{"compound": "Mg2Ge2N3Cl3", "space_group": "R3", "method": "PET-OMAD-S (machine-learned potential)", "remark": "without LO-TO splitting", "highest-frequency Γ mode without LO–TO splitting [1/cm]": 741}